First-principles data

a-InGaZnO4 surface, OH coverage 6.9 nm⁻², reaction O-TaCl4* + H2O → O-TaCl3(OH)* + HCl (co-reactant's ligand exchange; following O-H* + TaCl5 → O-TaCl4* + HCl; the grafted Ta is bonded to one O and one OH of the surface), 1.16 nm² simulation cell by ωB97M-V//r2SCAN+rVV10 (remark: not checked against measurements; one patch of a glass that a learned potential made) -> energy of the separated products relative to the separated reactants 0.07 eV, reaction energy ΔE, separated reactants → adsorbed products (before desorption) -0.26 eV, energy of desorption of the gaseous product 0.33 eV
reaction Ru(tmm)* → Ru(CH2C(CH)CH2)* + H* on Ru(0001) precovered with 11.8 O per nm², 1.02 nm² cell, tmm: trimethylenemethane by optB88-vdW//rev-vdW-DF2 (remark: this method puts whole depositions too far uphill) -> surface reaction energy ΔE, each adsorbate in its own cell 1.15 eV
methylated amorphous SiO2 with 2.8 × 10¹⁴ Si-CH3/cm² and 1.4 × 10¹⁴ OH/cm² (SiOCH model), reaction [CHO2]* + Ru(EtCp)2 → EtCp* + [CHO2]Ru(EtCp) (Ru(EtCp)2 = bis(ethylcyclopentadienyl)ruthenium) at a full inhibitor layer of HCOOH (bound by HCOOH + OH* → CHO2* + H2O; 1.4 per nm²), 1.45 nm² periodic slab model by ωB97M-V//r2SCAN+rVV10 (remark: not checked against measurements; one patch of a glass that a learned potential made; the slab may have a lower form) -> final-state energy with products adsorbed, relative to reactants at infinite separation 1.91 eV, reaction energy between isolated reactants and isolated products 2.74 eV
the reaction MoH2* + H* → MoH* + H2* on Mo(321) by rev-vdW-DF2 (remark: this method puts whole depositions too far uphill) -> surface reaction energy ΔE, each adsorbate in its own cell 0.97 eV
the reaction BC* → B* + C* on Rh(211) by rev-vdW-DF2 (remark: not checked against measurements) -> surface reaction energy ΔE, each adsorbate in its own cell -0.77 eV
the reaction CH2C* + O* → CHC* + OH* on Co(0001) by optB88-vdW//rev-vdW-DF2 (remark: not checked against measurements) -> surface reaction energy ΔE, each adsorbate in its own cell 0.19 eV
surface step CuCl* + Si* → Cu* + SiCl* on a Cu(111) surface by r2SCAN+rVV10//rev-vdW-DF2 (remark: this method puts whole depositions too far uphill) -> surface reaction energy ΔE, each adsorbate in its own cell -0.09 eV
β-Si3N4(0001) surface with 6.0 NH2/nm² and 6.0 NH/nm², reaction N-SiH2I* + N → N-SiHI* + NH (hydrogen abstraction by a radical; following N-H* + SiH2I2 → N-SiH2I* + HI; the grafted Si is bonded to one NH of the surface), computational cell spanning 1.50 nm^2 by HSE06-D3(BJ)//r2SCAN+rVV10 (remark: not checked against measurements) -> reaction energy with reactants and products at infinite separation 0.15 eV, ΔE (separated reactants → adsorbed products, before desorption) -0.03 eV, volatile by-product desorption energy 0.18 eV
non-crystalline SiOₓ of composition x = 1.75 (Si40O70 cell), reaction Si-O + NH3 → Si-NH2 + H-O of one molecule with one Si-O bond, single site chosen for a low-energy product: bond length 1.63 Å, Si under attack with 4 O neighbors, departing O with 2 Si neighbors and a bond angle of 139° by rev-vdW-DF2 on r2SCAN+rVV10 geometries (remark: the same calculation in r2SCAN+rVV10 missed its lab check on reaction energies; the glass is a bond-switching model) -> reaction energy ΔE referenced to the isolated molecule and the bare glass, negative if favorable -0.08 eV
clean (100) surface of TiN, reaction [C5H7O2]* + Ru(C6H6)(chd) → [C5H7O2]Ru(C6H6)* + chd (Ru(C6H6)(chd) = (benzene)(1,3-cyclohexadiene)ruthenium) at a full inhibitor layer of acetylacetone (enol) (bound by Hacac → C5H7O2* + ½ H2; 3.4 per nm²), less one molecule per cell,, 1.78 nm² periodic slab model by r2SCAN+rVV10 (remark: not checked against measurements) -> final-state energy with products adsorbed, relative to reactants at infinite separation 0.95 eV
the reaction NHN* → N2* + H* on W(110) by optB88-vdW//rev-vdW-DF2 (remark: not checked against measurements) -> surface reaction energy ΔE, each adsorbate in its own cell -0.29 eV
otherwise H-covered Si(110), reaction SiH3* + H* → SiH2* + H2(g) (elimination from an adsorbed fragment; the group's H leaves with the other site's H) at two bonded surface atoms (Ge-SiH3 and Ge-H), 1.25 nm² cell by HSE06-D3(BJ)//r2SCAN+rVV10 with a ωB97M-V cluster correction (remark: not checked against measurements; the path's product lies well above the lowest) -> reaction energy including product desorption 2.24 eV, pre-desorption reaction energy (to adsorbed products) 2.16 eV, energy of desorption of the gaseous product 0.08 eV
elementary step CHC* → CH* + C* on Al-terminated θ-phase CuAl2(001) by r2SCAN+rVV10//rev-vdW-DF2 (remark: not checked against measurements; the surface itself rearranges) -> surface reaction energy ΔE, each adsorbate in its own cell -0.64 eV
dissociation of adsorbed NO into N* and O* on Ir(111) at an O precoverage of 9.7 nm⁻², periodic surface cell of 1.03 square nanometres by RPBE//rev-vdW-DF2 (remark: not checked against measurements; the layer rearranges into a higher form than its reference, and a lower one may exist; the search may have missed a lower arrangement of the layer) -> surface reaction energy ΔE, each adsorbate in its own cell 1.37 eV
cleavage of bromine from surface-bound TaBr5, with TaBr4 and Br both staying adsorbed, on TaSi2(10-12) terminated by silicon by r2SCAN+rVV10//rev-vdW-DF2 (remark: this method puts whole depositions too far uphill) -> surface reaction energy ΔE, each adsorbate in its own cell -0.95 eV
the reaction TiCl4* + AlCl3* → AlCl4* + TiCl3* on Al-terminated Al3Ti(110) by RPBE//rev-vdW-DF2 (remark: this method puts whole depositions too far uphill) -> surface reaction energy ΔE, each adsorbate in its own cell 0.72 eV